r2SCAN+rVV10 run on Y4SbTe3 (space group I4/mmm) finished: maximum ρλ over the transport axes = 23.8 ×10⁻¹⁶ Ω m²
r2SCAN meta-GGA run on CoRh3Zn2 (space group P4/mmm) finished: maximum ρλ over the transport axes = 16.5 ×10⁻¹⁶ Ω m², current spin polarization = 27 %
r2SCAN meta-GGA run on ordered Mg0.8Zn0.2Cu (space group P4/mmm) finished: maximum ρλ over the transport axes = 10.9 ×10⁻¹⁶ Ω m²
r2SCAN meta-GGA run on ordered CaMg0.5Zn1.5 (space group P63/mmc) finished: maximum ρλ over the transport axes = 14.9 ×10⁻¹⁶ Ω m²
r2SCAN+rVV10 run on BiLa2S (space group R-3m) finished: maximum ρλ over the transport axes = 24.4 ×10⁻¹⁶ Ω m²
r2SCAN meta-GGA run on Ca5MgGa4 (space group P4/mmm) finished: maximum ρλ over the transport axes = 16.7 ×10⁻¹⁶ Ω m²
r2SCAN meta-GGA run on Pa2CH2 (space group P-3m1) finished: maximum ρλ over the transport axes = 21.2 ×10⁻¹⁶ Ω m²
r2SCAN meta-GGA run on AuBa8Zn2 (space group C2/m) finished: maximum ρλ over the transport axes = 77.3 ×10⁻¹⁶ Ω m², current spin polarization = -8 %
r2SCAN meta-GGA run on As4Ni4TiZr2 (space group Pm) finished: maximum ρλ over the transport axes = 185 ×10⁻¹⁶ Ω m²
r2SCAN meta-GGA run on Mg5Rh3 (space group I4/mmm) finished: maximum ρλ over the transport axes = 15.6 ×10⁻¹⁶ Ω m²
r2SCAN meta-GGA run on HoCoC2 (space group Amm2) finished: maximum ρλ over the transport axes = 32.9 ×10⁻¹⁶ Ω m²
r2SCAN meta-GGA run on Au2La5Pd (space group Pbam) finished: maximum ρλ over the transport axes = 32.2 ×10⁻¹⁶ Ω m²
r2SCAN meta-GGA run on Au2SnY5 (space group I4/mcm) finished: maximum ρλ over the transport axes = 32.6 ×10⁻¹⁶ Ω m²
r2SCAN meta-GGA run on Cu5GaPt2 (space group Pbam) finished: maximum ρλ over the transport axes = 16.1 ×10⁻¹⁶ Ω m²
r2SCAN meta-GGA run on CInTi4 (space group Cmcm) finished: maximum ρλ over the transport axes = 35.1 ×10⁻¹⁶ Ω m²
r2SCAN meta-GGA run on NbTa5W6 (space group Immm) finished: maximum ρλ over the transport axes = 7.38 ×10⁻¹⁶ Ω m²
r2SCAN meta-GGA run on Sc5Se6 (space group C2/m) finished: maximum ρλ over the transport axes = 20.9 ×10⁻¹⁶ Ω m²
r2SCAN meta-GGA run on Fe6NiV5 (space group Immm) finished: maximum ρλ over the transport axes = 18.0 ×10⁻¹⁶ Ω m², current spin polarization = 32 %
r2SCAN meta-GGA run on Ag2IrLa5 (space group Pbam) finished: maximum ρλ over the transport axes = 31.8 ×10⁻¹⁶ Ω m²
r2SCAN meta-GGA run on PtSi (space group P63/mmc) finished: maximum ρλ over the transport axes = 13.5 ×10⁻¹⁶ Ω m²
r2SCAN meta-GGA run on Ga2Ir2Y (space group I4/mmm) finished: maximum ρλ over the transport axes = 18.6 ×10⁻¹⁶ Ω m²
r2SCAN meta-GGA run on ordered Hf0.5Zr0.375Ti0.125 (space group Pmm2) finished: maximum ρλ over the transport axes = 18.7 ×10⁻¹⁶ Ω m²
r2SCAN meta-GGA run on AuGeSe (space group Pca21) finished: maximum ρλ over the transport axes = 30.1 ×10⁻¹⁶ Ω m²
r2SCAN meta-GGA run on CoCrRh2 (space group Pmmm) finished: maximum ρλ over the transport axes = 10.1 ×10⁻¹⁶ Ω m²
r2SCAN meta-GGA run on GaAl2 (space group Fddd) finished: maximum ρλ over the transport axes = 6.69 ×10⁻¹⁶ Ω m²
r2SCAN meta-GGA run on C6Ti5V (space group C2/m) finished: maximum ρλ over the transport axes = 16.3 ×10⁻¹⁶ Ω m²
r2SCAN meta-GGA run on In2Pd3Sb (space group Cmcm) finished: maximum ρλ over the transport axes = 15.8 ×10⁻¹⁶ Ω m²
r2SCAN meta-GGA run on In5NiTi (space group P4/mmm) finished: maximum ρλ over the transport axes = 45.9 ×10⁻¹⁶ Ω m²
r2SCAN meta-GGA run on Ca2MgO6Tc (space group P21/c) finished: maximum ρλ over the transport axes = 234 ×10⁻¹⁶ Ω m², current spin polarization = 100 %
r2SCAN meta-GGA run on Ag2SrZn2 (space group P4/nmm) finished: maximum ρλ over the transport axes = 20.1 ×10⁻¹⁶ Ω m²
r2SCAN meta-GGA run on Dy2Ni2Sn (space group P4/mbm) finished: maximum ρλ over the transport axes = 20.3 ×10⁻¹⁶ Ω m²
r2SCAN meta-GGA run on Ir2La3NiZn3 (space group P-62m) finished: maximum ρλ over the transport axes = 21.4 ×10⁻¹⁶ Ω m²